{"formula": "monoclinic ZrTa5Mo6", "sg": "No. 12", "case": "neutral Zr on the Ta site (site 1 of 3), calculated in a cell of 24 atoms", "xc": "HSEsol", "density of states within about 0.4 eV of the Fermi level [states/eV per atom]": 0.860}
{"formula": "tetragonal CoPd3", "sg": "No. 123", "case": "substitutional Ag impurity at the Pd site (next to 12 Pd), 1 in every 24 substituted", "xc": "PBEsol", "density of states within about 0.4 eV of the Fermi level [states/eV per atom]": 1.116, "spin polarisation near the Fermi level [%]": -45.89, "largest spin moment on one atom [μB]": 2.067}
{"formula": "trigonal Sc2Hf3N4", "sg": "No. 164", "case": "substitutional Bi impurity at the Hf site (3-fold site), 1 in every 12 substituted", "xc": "HSE06", "density of states within about 0.4 eV of the Fermi level [states/eV per atom]": 0.188}
{"formula": "La2Ru2GeSi", "sg": "P4mm", "case": "neutral Ru interstitial, 24-atom cell", "xc": "r²SCAN", "density of states within about 0.4 eV of the Fermi level [states/eV per atom]": 0.590}
{"formula": "tetragonal CaAu2Ge2", "sg": "No. 139", "case": "substitutional As impurity at the Ge site, 1 in every 10 substituted", "xc": "HSE06", "density of states within about 0.4 eV of the Fermi level [states/eV per atom]": 0.246}
{"formula": "tetragonal Sr4In2N", "sg": "No. 141", "xc": "r²SCAN", "density of states within about 0.4 eV of the Fermi level [states/eV per atom]": 0.422}
{"formula": "TaRh7", "sg": "Fm-3m", "case": "Ru substituting for Rh (next to 12 Rh), 1 in 28", "xc": "r²SCAN", "density of states within about 0.4 eV of the Fermi level [states/eV per atom]": 0.950}
{"formula": "hexagonal TaNi", "sg": "No. 194", "case": "substitutional Ag impurity at the Ni site, 1 in every 18 substituted", "xc": "HSE06", "density of states within about 0.4 eV of the Fermi level [states/eV per atom]": 0.723}
{"formula": "monoclinic SnZr2MoS8", "sg": "No. 12", "case": "neutral Sn on the Zr site, calculated in a cell of 24 atoms", "xc": "PBEsol", "density of states within about 0.4 eV of the Fermi level [states/eV per atom]": 0.373}
{"formula": "Zr4CuNi", "sg": "I422", "xc": "r²SCAN+rVV10", "density of states within about 0.4 eV of the Fermi level [states/eV per atom]": 1.085}
{"formula": "monoclinic Y5ZrN6", "sg": "No. 12", "case": "substitutional C impurity at the N site (site 1 of 2), 1 in every 18 substituted", "xc": "HSE06", "density of states within about 0.4 eV of the Fermi level [states/eV per atom]": 0.091}
{"formula": "trigonal Ni2Ag2In5Bi", "sg": "No. 156", "xc": "HSE06", "density of states within about 0.4 eV of the Fermi level [states/eV per atom]": 0.341}
{"formula": "monoclinic Sc3Sb2Te", "sg": "No. 12", "case": "substitutional Mn impurity at the Sb site, 1 in every 10 substituted", "xc": "PBEsol", "density of states within about 0.4 eV of the Fermi level [states/eV per atom]": 0.432}
{"formula": "Ta2RuPt", "sg": "I4/mmm", "case": "neutral Ta vacancy, 32-atom cell", "xc": "r²SCAN", "density of states within about 0.4 eV of the Fermi level [states/eV per atom]": 0.681}
{"formula": "tetragonal NbNiAl2", "sg": "No. 123", "case": "substitutional Cd impurity at the Al site, 1 in every 16 substituted", "xc": "HSE06", "density of states within about 0.4 eV of the Fermi level [states/eV per atom]": 0.291}
{"formula": "tetragonal FeCoGa2", "sg": "No. 123", "case": "neutral missing Fe atom, calculated in a cell of 32 atoms", "xc": "r²SCAN", "remark": "doubtful", "density of states within about 0.4 eV of the Fermi level [states/eV per atom]": 0.536, "spin polarisation near the Fermi level [%]": -23.92, "net spin moment of the cell [μB]": 6.849, "largest spin moment on one atom [μB]": 2.342}
{"formula": "MgLa2Ni4Ge3", "sg": "P-4m2", "case": "neutral Ge interstitial, 30-atom cell", "xc": "BEEF-vdW", "remark": "doubtful: a label or description may not fit the structure that was computed", "density of states within about 0.4 eV of the Fermi level [states/eV per atom]": 0.631}
{"formula": "Ag2InSnTe4", "sg": "I-42m", "case": "Al substituting for Sn, 1 in 4", "xc": "r²SCAN", "density of states within about 0.4 eV of the Fermi level [states/eV per atom]": 0.207}
{"formula": "orthorhombic Mg2PtPd", "sg": "No. 65", "case": "substitutional Au impurity at the Pt site, 25% Au doping", "xc": "LAK", "density of states within about 0.4 eV of the Fermi level [states/eV per atom]": 0.260}
{"formula": "triclinic WVS2Se2", "sg": "No. 1", "xc": "LDA", "density of states within about 0.4 eV of the Fermi level [states/eV per atom]": 0.538}
{"formula": "InBP2", "sg": "R3m", "case": "Ga substituting for In (site 2 of 2), 1 in 8", "xc": "r²SCAN", "density of states within about 0.4 eV of the Fermi level [states/eV per atom]": 0.052}
{"formula": "Ta5Cu4Ge4", "sg": "P-1", "case": "neutral Ta-on-Cu antisite, 26-atom cell", "xc": "PBEsol", "remark": "doubtful: it relaxed to a cell whose proportions differ from the given one's by over 8%", "density of states within about 0.4 eV of the Fermi level [states/eV per atom]": 0.373}
{"formula": "monoclinic Sc3AsTe3", "sg": "No. 11", "case": "substitutional Se impurity at the As site, 1 in every 4 substituted", "xc": "BEEF-vdW", "density of states within about 0.4 eV of the Fermi level [states/eV per atom]": 0.245}
{"formula": "B2 PdAl", "sg": "Pm-3m", "case": "Pt substituting for Al, 3.7% Pt", "xc": "PBEsol", "density of states within about 0.4 eV of the Fermi level [states/eV per atom]": 0.330}